First-principles data

At the DFT (PBEsol) level, a Sc_Hf center in HfNi2Cu (I4/mmm, no. 139) (1 out of 8) shows a ΔE_sub of 0.16 eV. According to HSE06 hybrid DFT, a W_Ti center in TiTa5 (P21/m, no. 11) (1 out of 4) has a ΔE_sub of -0.41 eV. According to r2SCAN meta-GGA, a S_As center in Li4SrAs2 (R-3m, no. 166) (1 out of 14) has a ΔE_sub of -0.51 eV. According to optPBE-vdW, a Bi_Ag center in Ti2Ag (I4/mmm, no. 139) (1 out of 9) has a ΔE_sub of 0.23 eV. According to HSE06 hybrid DFT, As substituting for Cd in CdSe (Fm-3m) (1 in 16) (remark: doubtful: it includes the strain energy of another functional's geometry) has a ΔE_sub of 1.62 eV. At the r2SCAN+D3(BJ)-ATM level, a Sb_S center (site 1 of 3) in AgCu2PS4 (Pmn21, no. 31) (1 out of 16) shows a ΔE_sub of 2.19 eV. At the PET-OMAD-S (machine-learned potential) level, a Na_Ca center (6-fold site) in Ca3Cu2 (P4/mbm, no. 127) (1 out of 18) shows a ΔE_sub of 0.78 eV. According to DFT-LDA, a Hg_Al center in H6AlO4I (C2/c, no. 15) (1 out of 4) (remark: doubtful: it includes the strain energy of another functional's geometry) has a ΔE_sub of 9.36 eV. According to r2SCAN meta-GGA, an Ag_Ca center in Ca2SiS4 (Fddd, no. 70) (1 out of 8) has a ΔE_sub of 5.44 eV. At the optB86b-vdW level, Ta substituting for In in InTe (Fm-3m) (1 in 16) (remark: doubtful: it includes the strain energy of another functional's geometry) shows a ΔE_sub of 0.86 eV. At the r2SCAN meta-GGA level, a Ta_Hf center in HfGe2 (P3212, no. 153) (1 out of 9) shows a ΔE_sub of 0.57 eV. At the AM05 level, an In_Zn center (7-fold site) in La2Zn6Ge3 (P-62m, no. 189) (1 out of 18) (remark: doubtful: it includes the strain energy of another functional's geometry) shows a ΔE_sub of 0.53 eV. At the r2SCAN meta-GGA level, a Sb_Re center in SrReO3 (C2/m, no. 12) (1 out of 6) shows a ΔE_sub of 2.25 eV. According to PET-OMat-S (machine-learned potential), a Re_Mo center in Zr6MoAg (C2/m, no. 12) (1 out of 4) has a ΔE_sub of -0.46 eV. At the DFT (PBEsol) level, a S_O center (next to 2 Ta) in NaBa3Ta2O9 (P-3m1, no. 164) (1 out of 18) shows a ΔE_sub of 2.59 eV. At the DFT-LDA level, a S_O center (site 8 of 8) in MgZn3W4O16 (P2, no. 3) (1 out of 32) (remark: doubtful: it includes the strain energy of another functional's geometry) shows a ΔE_sub of 4.17 eV. According to HSE06 hybrid DFT, a Co_Ni center in Ti3Ni2Si4 (C2/m, no. 12) (1 out of 8) has a ΔE_sub of 0.77 eV. At the SevenNet-0 (machine-learned potential) level, a Pd_Ru center in Ru2Co (P-3m1, no. 164) (1 out of 18) shows a ΔE_sub of 0.29 eV. According to r2SCAN meta-GGA, a Hf_Ti center in Ti3Ni (Pm-3n, no. 223) (1 out of 24) has a ΔE_sub of 0.32 eV. At the PET-MAD-S 1.6 (machine-learned potential) level, a Cl_F center in BaSrAg2Te2F2 (P4mm, no. 99) (1 out of 8) shows a ΔE_sub of 2.65 eV. At the r2SCAN+SOC level, Te substituting for S in TiS (P-6m2) (1 in 27) shows a ΔE_sub of 3.06 eV. At the AM05 level, a Cd_Sc center (14-fold site) in Mg4Sc3Ag (P4/mmm, no. 123) (1 out of 12) (remark: doubtful: it includes the strain energy of another functional's geometry) shows a ΔE_sub of -0.22 eV. According to r2SCAN meta-GGA, Ge substituting for In (site 1 of 3) in Pt3In2 (P63/mmc) (1 in 16) has a ΔE_sub of 0.60 eV. At the PET-MAD-S 1.6 (machine-learned potential) level, a Cd_In center in LaPd9In2 (P4/mmm, no. 123) (1 out of 4) shows a ΔE_sub of 0.70 eV. According to DFT-LDA, a Zn_Cu center in Sr2Cu2SSeF2 (P4mm, no. 99) (1 out of 8) (remark: doubtful: it includes the strain energy of another functional's geometry) has a ΔE_sub of 1.27 eV. At the HSE06 hybrid DFT level, a Mo_Ti center in H-phase Ti2AlC (1 out of 16) (remark: doubtful: it includes the strain energy of another functional's geometry) shows a ΔE_sub of 0.80 eV. According to DFT (PBEsol), a Sn_Ta center in alpha-Ta2C (1 out of 18) has a ΔE_sub of 3.29 eV. At the r2SCAN+rVV10 level, an I_Te center in Pb3S2Te (P-1, no. 2) (1 out of 4) (remark: doubtful: it includes the strain energy of another functional's geometry) shows a ΔE_sub of 0.09 eV. According to HSE06 hybrid DFT, a Hf_Ti center in Ti3Nb2Ge3 (P63/mcm, no. 193) (1 out of 12) (remark: doubtful: it includes the strain energy of another functional's geometry) has a ΔE_sub of -0.22 eV. At the MS0 level, La substituting for Ba in Ba2Zn6Sn3 (P31m) (1 in 6) (remark: doubtful: it includes the strain energy of another functional's geometry) shows a ΔE_sub of -0.47 eV. At the DFT (PBEsol) level, a Mg_Ca center in Ca2PdCuP2 (P-6m2, no. 187) (1 out of 18) (remark: doubtful) shows a ΔE_sub of 1.61 eV. At the DFT (PBEsol) level, Zn substituting for Al (site 3 of 3) in InGaAl3Sb5 (P1) (1 in 9) (remark: doubtful) shows a ΔE_sub of 0.40 eV.